Computed values

When Ni2GaGe2 (Pmmn) is calculated with OFR2 (remark: doubtful: it includes the strain energy of another functional's geometry), the ΔH_f is -0.21 eV/atom.
When alpha-CuAlBr4 is calculated with DFT-PBEsol, the ΔH_f is -0.97 eV/atom.
When a sheet of VPdTe4 (Cm) (1 layer) is calculated with rVV10, the ΔH_f is -0.09 eV/atom.
We ran DFT (r2SCAN) on Ti3Fe5RuSiGe2 (Cm) and found that its ΔH_f is -0.43 eV/atom.